SiC (F-43m), interstitial Na at the antiphase boundary on (110), after sliding sideways from the ideal structure, charge +1 by r2SCAN (remark: not checked against measurements) => segregation energy (on the lowest site in the fault, negative if bound) -0.693 eV